Tl₂PbSe₂O₈ [R-3m] was studied in r2SCAN+rVV10, where its bulk modulus B_0 equals 47 GPa. Cu3SbSe3 [Pnma] was studied in r2SCAN+rVV10, where its bulk modulus B_0 equals 61 GPa. Be₁₁Cu₆Y₂ [R-3m] was studied in DFT (PBE), where its bulk modulus B_0 equals 113 GPa. NiLaP [P-6m2] was studied in r2SCAN meta-GGA, where its bulk modulus B_0 equals 112 GPa. In₂Se₂S [I4₁/amd] was studied in r2SCAN+rVV10, where its bulk modulus B_0 equals 50 GPa. Within DFT (PBE), Os₄PrSi₂ [Cmmm] is found to have a bulk modulus B_0 of 212 GPa. Ir₄NiGd [P6₃/mmc] was studied in r2SCAN meta-GGA, where its bulk modulus B_0 equals 238 GPa. BeSrGe [P4/nmm] was studied in r2SCAN meta-GGA, where its bulk modulus B_0 equals 47 GPa. MgPd [P4/mmm] was studied in DFT (PBE), where its bulk modulus B_0 equals 94 GPa. Sn₂TlSbO₈ [Immm] was studied in r2SCAN+rVV10, where its bulk modulus B_0 equals 192 GPa. Within r2SCAN meta-GGA, Bi₂CdSr [I4/mmm] is found to have a bulk modulus B_0 of 35 GPa. Within r2SCAN meta-GGA, Bi₄CdLa₂ [P-4m2] (spin-unpolarized) is found to have a bulk modulus B_0 of 49 GPa. Within r2SCAN meta-GGA, Sc₃Li₃As₄ [R-3m] is found to have a bulk modulus B_0 of 74 GPa. Within r2SCAN meta-GGA, Be₄MoV [F-43m] is found to have a bulk modulus B_0 of 185 GPa. cuprite Cu₂O was studied in DFT (PBE), where its bulk modulus B_0 equals 112 GPa. Experimentally, it has a bulk modulus of 111.96 GPa (298 K, adiabatic). Ni₃Mg₅Li₂O₁₀ [P-1] was studied in r2SCAN meta-GGA, where its bulk modulus B_0 equals 160 GPa. Fe₂ErSi₂ [I4/mmm] (spin-unpolarized) was studied in DFT (PBE), where its bulk modulus B_0 equals 148 GPa. Within r2SCAN+rVV10, Bi₂Au₂AgRb₃ [C2/m] is found to have a bulk modulus B_0 of 21 GPa. Hf3NiCu2Ga3 [P-62m] was studied in r2SCAN meta-GGA, where its bulk modulus B_0 equals 152 GPa. Within r2SCAN meta-GGA, BeOs₃V₂ [P-3m1] (spin-unpolarized) is found to have a bulk modulus B_0 of 303 GPa. Within r2SCAN+rVV10, Ti₂HfN₃Cl₃ [Aea2] is found to have a bulk modulus B_0 of 44 GPa. LiBaSb [P63/mmc] was studied in r2SCAN meta-GGA, where its bulk modulus B_0 equals 32 GPa. GdH₃ [P6₃/mmc] was studied in r2SCAN meta-GGA, where its bulk modulus B_0 equals 84 GPa. In the lab, GdH3 (hexagonal (hcp metal sublattice)) shows a bulk modulus of 80 GPa (pressure derivative fixed at 4, equation of state fit). Within r2SCAN meta-GGA, Re₂ZrSi₆ [I4/mmm] is found to have a bulk modulus B_0 of 200 GPa.